KTlGeSeS2 (P-1) / r2SCAN+rVV10 / electron DOS mass mde 1.7 m_0 / 300 K effective density of conduction-band states NC 5.8e+19 cm^-3 / energy offset of the second conduction band from the first 0.65 eV / hole eff. mass 1.2 m_0 / m*_DOS,h 1.5 m_0 / NV (300 K) 4.7e+19 cm^-3
Sr2HgSbAs (Cmc2_1) / r2SCAN+rVV10 / electron DOS mass mde 0.089 m_0 / 300 K effective density of conduction-band states NC 6.6e+17 cm^-3 / energy offset of the second conduction band from the first 0.54 eV / hole eff. mass 0.43 m_0 / m*_DOS,h 0.74 m_0 / NV (300 K) 1.6e+19 cm^-3
CuCrTiS4 (Pnma) / r2SCAN meta-GGA / electron DOS mass mde 6.0 m_0 / 300 K effective density of conduction-band states NC 3.6e+20 cm^-3 / spacing of the two lowest conduction bands in the spin channel of the CBM 0.00 eV / hole eff. mass 0.59 m_0 / m*_DOS,h 0.52 m_0 / NV (300 K) 9.5e+18 cm^-3
K2ZrF6 (Cmcm) / r2SCAN meta-GGA / electron DOS mass mde 26 m_0 / 300 K effective density of conduction-band states NC 3.3e+21 cm^-3 / energy offset of the second conduction band from the first 0.00 eV / hole eff. mass 15 m_0 / m*_DOS,h 19 m_0 / NV (300 K) 2.1e+21 cm^-3
Ca11Mn2N10 (Cm) / r2SCAN meta-GGA / electron DOS mass mde 2.7 m_0 / 300 K effective density of conduction-band states NC 1.1e+20 cm^-3 / spacing of the two lowest conduction bands in the spin channel of the CBM 0.08 eV / separation between the spin-up and spin-down conduction band minima 0.59 eV / hole eff. mass 5.2 m_0 / m*_DOS,h 2.8 m_0
C3H9AlCl2OSi (P2_1/c) / r2SCAN+rVV10 / electron DOS mass mde 0.55 m_0 / 300 K effective density of conduction-band states NC 1e+19 cm^-3 / energy offset of the second conduction band from the first 0.52 eV / hole eff. mass 8.6 m_0 / m*_DOS,h 8.2 m_0 / NV (300 K) 5.9e+20 cm^-3
CsK2I3 (Immm) / r2SCAN+rVV10 / electron DOS mass mde 0.35 m_0 / 300 K effective density of conduction-band states NC 5.2e+18 cm^-3 / energy offset of the second conduction band from the first 1.08 eV / hole eff. mass 2.6 m_0 / m*_DOS,h 3.2 m_0 / NV (300 K) 1.4e+20 cm^-3
Sr2CoIrO6 (P-1) / r2SCAN+U / electron DOS mass mde 4.0 m_0 / 300 K effective density of conduction-band states NC 2e+20 cm^-3 / spacing of the two lowest conduction bands in the spin channel of the CBM 0.00 eV / hole eff. mass 3.2 m_0 / m*_DOS,h 3.2 m_0 / NV (300 K) 1.5e+20 cm^-3